DFT results

PBEsol predicts that Be2 Hg3 Te10 Zn5 (No. 6) has a hole mass (harmonic mean over directions) of 0.147 m_e, a median energy of the optical transitions of 3.903 eV and an energy of mixing from BeZn4Te5 and BeHg4Te5 in the R3m structure of 6.581 meV/atom.